formula & symmetry & case & method & remark & result \\
\hline
adsorbed SiH$_3$SiHSiH$_3$ on the Si-terminated tetragonal-phase MoSi$_2$(112) slab with a preadsorbed N(CH$_3$)$_2$ coverage of 4.0 nm⁻² & - & cell cross-section 1.24 nm^2 & r2SCAN+rVV10//rev-vdW-DF2 & the same calculation in rev-vdW-DF2 missed its lab check on clean surfaces & formation energy w.r.t. SiH$_4$(g) + H$_2$(g) -0.05 eV; shift in adsorption energy vs. the clean surface (positive if weaker) 1.04 eV \\
amorphous phase of In-Ga-Zn-O with 3:2:1 cation stoichiometry & - & O atom (bonded to 3 In at 2.01 to 2.16 Å), sample 8, generated by quenching, no defect introduced & r2SCAN & such values missed their lab check; a learned potential made the glass & ¹⁷O C_Q 4.37 MHz; electric-field-gradient (EFG) asymmetry η 0.66 \\
polar orthorhombic (Pca21) Hf$_{0.5}$Zr$_{0.5}$O$_2$ with N on 3.12% of the anion sites and compensating vacancies on 1.56% of the O sites & - & Hf$_{16}$Zr$_{16}$O$_{61}$N$_2$ SQS (one configuration), (111) film, in-plane strain -2% biaxial, single domain, long axis labelled 1, polarization axis labelled 3 with its sense taken from the fluorite parent & r2SCAN & not checked against measurements & effective d$_{33}$ of a film clamped by its substrate, along the film normal -2.84 pm/V \\
unsupported (0001) nanosheet of 7 cation layers taken from the wurtzite polymorph of GaN (P6_3mc) & - & p(2×2), +P face capped with 3 OH⁻ and −P face with 3 H⁺, 1 Sc on Ga sites per 35 Å², dopants in the top cation layer of the −P face & r2SCAN on r2SCAN+rVV10 geometries & not checked against measurements & solution energy (taking up rock-salt ScN and giving off wurtzite GaN) 1.236 eV per Sc \\
pristine GaN (10$\bar{1}$0) facet & - & Cl atom (in Cl2HSi; bonded to Si) of reacted SiHCl3 (split into Cl2HSi (on Ga and N) and Cl (on Ga)), areal coverage of 1.01 per square nanometer & r2SCAN ΔSCF on r2SCAN+rVV10 geometries & not checked against measurements; other products may be lower & Cl 2p3/2 core-level shift (CLS) from the line of Cl bound to Si in gas-phase SiHCl$_3$ -1.73 eV; Cl 2p3/2 CLS in the initial-state approximation, relative to Cl bonded to Si in isolated SiHCl$_3$ molecules -0.31 eV; electronic relaxation part of the chlorine 2p3/2 XPS shift, referenced to Cl attached to Si in SiHCl$_3$ vapour -1.42 eV \\
elementary step SiBr$_3$I* + * → SiBr$_2$I* + Br* on Mo$_5$Si$_3$(110) with Si termination & - & - & RPBE//rev-vdW-DF2 & DFT didn't follow the whole path; the reactant is unbound in this method, so this means little & forward barrier E$_a$,fwd, referenced to the adsorbed reactant 0.19 eV \\
amorphous InGaZnO$_4$ surface carrying 6.9 × 10¹⁴ OH/cm² & - & band of the O-H stretch of hydrogen-bonded OH bonded to Ga and In (the higher in wavenumber of 2 such; one mode per cell) at the reacting site after the step O-H* + O-WF5* → (O)2WF4* + HF (earlier: WF6 binds at O-H and loses F as HF), supercell cross-section 1.2 nm² & rev-vdW-DF2 & such values missed their lab check in r2SCAN+rVV10; one small patch, and a learned potential made the glass; the product may have lower forms & harmonic normal-mode frequency 3455 cm-1 \\
fluorinated (111) surface of bixbyite In$_2$O$_3$ bearing 3.4 bridging fluorine atoms per square nanometer & - & etch step *InF2 + *O + HF(g) + H2O(g) → *InF2-F + *O-H + H2O(g) (HF splitting its H-F bond over InF2 and O, with H2O as the proton's relay), supercell cross-section 1.78 nm² & RPBE//r2SCAN+rVV10 & not checked against measurements; no saddle was found; the barrier from the intact adsorbed state is unknown & overall activation energy (maximum energy rise from any state to any later state, desorption included) 0.35 eV \\
Zn$_7$MgSe$_8$ & F$\bar{4}$3m & gadolinium at the magnesium position ($\mathrm{Gd_{Mg}}$), ordered compound, μ$_i$ set to the pure elements & rev-vdW-DF2 with HSE06 band edges & the guest's 4f shell is frozen; not checked against measurements & formation energy with the Fermi level at midgap -0.34 eV; stable charge state q at midgap E$_F$ 1 e \\
pristine Ir(111) slab & - & band of the symmetric C-H stretch of CH2 bonded to C and Zn (one mode per cell) at the reacting site before the step ZnEt* → Zn* + Et* (earlier: ZnEt2 dissociates at its bond to Et), supercell cross-section 1.0 nm² & PBEsol & such values missed their lab check in r2SCAN+rVV10 & harmonic normal-mode frequency 2953 cm-1 \\
clean amorphous Al$_2$O$_3$ surface & - & etch step COF2(g) → COF (on 1 Al and 1 O) + F (on 1 Al), with the surface's O-Al parted (COF2 breaking its C-F bond), supercell cross-section 1.11 nm² & RPBE//r2SCAN+rVV10 & not checked against measurements; one patch of a glass that a learned potential made & ΔE$_{rxn}$ from isolated reactants to product -1.00 eV \\
antipolar orthorhombic (Pbca) ZrO2 with Ti on 12.5% of the cation sites & - & clamped to the polar phase's (001) plane at +2% biaxial strain, in its own lowest orientation, one quasi-random Zr28Ti4O64 cell & HSE06 on r2SCAN+rVV10 geometries & not checked against measurements & ΔE$_{HOMO}$ relative to the polar Pca2_1 film, aligned at the anions 0.01 eV; E$_{CBM}$ − E$_{CBM}$(polar Pca21 film), aligned at the anions -0.26 eV \\
surface reaction SiH$_3$Cl_ad → SiH$_3$_ad + Cl_ad on Si-terminated WSi$_2$(112) (tetragonal phase) in the presence of 12.9 coadsorbed O per nm² & - & cell cross-section 1.24 nm^2 & rev-vdW-DF2 & this method missed its lab check on clean surfaces' barriers; the surface itself rearranges; may include a further rebuilding of the surface & E$_{TS}$ − E(separately adsorbed products) 2.03 eV; transition-state energy relative to the gas-phase reactant 1.15 eV \\
gas-phase oxidative addition of SiH$_2$Cl$_2$ to Rh(Me-amd)(CO) to give RhH(Me-amd)(SiHCl$_2$)(CO) & - & Me-amd: N,N'-dimethylacetamidinate & PBE0-D3(BJ)//ωB97X-D3(BJ) & the same calculation in ωB97M-V missed its lab check on transition metals' reaction enthalpies & enthalpy change from reactants to products at 298 K -189.0 kJ/mol \\
BiSbTe$_3$ & P2/m & magnesium at the antimony position ($\mathrm{Mg_{Sb}}$), ordered alloy & r2SCAN+rVV10 with HSE06 band edges + a hydrogenic model with r2SCAN's band mass & an unsure finite-size correction; spin-orbit coupling matters here, and is left out; this method missed its lab check & E(-/0) - E$_{VBM}$ 0.00 eV; E$_{CBM}$ - E(-/0) 0.60 eV \\
zb-ZnS(110), bare & - & etch step *Zn + *SH + HCl(g) → *Zn-Cl + H2S(g) (HCl turning SH into H2S; once the site has reacted with 1 HCl), 1.22 nm^2 surface supercell & ωB97M-V//r2SCAN+rVV10 & not checked against measurements; a barrierless path may exist & activation barrier relative to the adsorbed state 0.87 eV; relative energy of the transition state, with the separated reactants as zero 0.32 eV \\